| Crystal | Space group | System | Theory | Remark | Result |
|---|---|---|---|---|---|
| VCuZn₂ | P4/mmm, No. 123 | - | LDA | not the ground state; doubtful: it includes the strain energy of another functional's geometry | formation energy 0.06 eV/atom |
| TiPt₂Al₅ | I4/mmm, No. 139 | +2.4% uniaxial strain parallel to [100] | r2SCAN+SOC | - | density of states within about 0.2 eV of the Fermi level 0.285 states/eV per atom |